Calculated properties

[HSEsol] RuIrNi2Al4 in Pmm2, orthorhombic: density of states within about 0.2 eV of the Fermi level = 0.298 states/eV per atom
[r2SCAN+rVV10] anti-NiAs-type NbN, +1.6% uniaxial strain along [0001], other dimensions held: density of states within about 0.2 eV of the Fermi level = 0.182 states/eV per atom, mean Fermi velocity = 4.189 10⁵ m/s, energy relative to the unstrained cell = 5.413 meV/atom, uniaxial stress, positive in tension = 10.61 GPa
[optPBE-vdW] TaVMo2 in Cmmm, orthorhombic: density of states within about 0.2 eV of the Fermi level = 0.804 states/eV per atom, mean Fermi velocity = 5.145 10⁵ m/s
[HSE06] Ta2MnRu in Fm-3m, cubic: density of states within about 0.2 eV of the Fermi level = 0.373 states/eV per atom, mean Fermi velocity = 5.197 10⁵ m/s, shear modulus (Hill average) = 135.6 GPa, Young's modulus (Hill average) = 348.3 GPa, elastic constant C11 = 481.8 GPa, elastic constant C12 = 162.2 GPa
[PBEsol] Hf2TaC2 in R-3m, rhombohedral: density of states within about 0.2 eV of the Fermi level = 0.669 states/eV per atom, elastic constant C11 = 379.5 GPa, elastic constant C12 = 80.75 GPa, elastic constant C13 = 105.3 GPa, elastic constant C33 = 363.0 GPa, elastic constant C44 = 9.48 GPa
[TASK] MnFe2Pt3 in P2/m, monoclinic, on the lattice of MnFe2Ni3: density of states within about 0.2 eV of the Fermi level = 0.457 states/eV per atom, spin polarisation near the Fermi level = -17.15 %, largest spin moment on one atom = 3.518 μB
[r2SCAN+D3(BJ)] CuAlTe2 in R3m, rhombohedral: density of states within about 0.2 eV of the Fermi level = 0.054 states/eV per atom
[SCAN+rVV10] GeTe in Cmc21, orthorhombic: density of states within about 0.2 eV of the Fermi level = 0.194 states/eV per atom, mean Fermi velocity = 5.380 10⁵ m/s
[LDA] Y2Sc2Sn2N in I4/mmm: density of states within about 0.2 eV of the Fermi level = 0.853 states/eV per atom
[HSE06] Hf2MnRh in P4/mmm, +1.6% uniaxial strain along [110]: density of states within about 0.2 eV of the Fermi level = 0.226 states/eV per atom, energy relative to the unstrained cell = 3.139 meV/atom, uniaxial stress, positive in tension = 3.826 GPa
[HLE17] HgScAu2Si2 in P-6m2: density of states within about 0.2 eV of the Fermi level = 0.346 states/eV per atom
[HSE12+SOC] TaNb2Mo5 in I4/mmm, -1.5% biaxial strain in the (001) plane: density of states within about 0.2 eV of the Fermi level = 0.408 states/eV per atom, energy relative to the unstrained cell = 12.08 meV/atom, mean in-plane stress, positive in tension = -8.174 GPa
[r²SCAN] AuPd2 in I4/mmm, tetragonal: density of states within about 0.2 eV of the Fermi level = 1.266 states/eV per atom, mean Fermi velocity = 3.045 10⁵ m/s
[r2SCAN+SOC] VNbWC3 in I4mm, tetragonal: density of states within about 0.2 eV of the Fermi level = 0.459 states/eV per atom
[optB88-vdW] Ca2NiPdIn4 in Amm2, orthorhombic: density of states within about 0.2 eV of the Fermi level = 0.432 states/eV per atom
[HSE06] GaSnSbTe4 in R3m: density of states within about 0.2 eV of the Fermi level = 0.255 states/eV per atom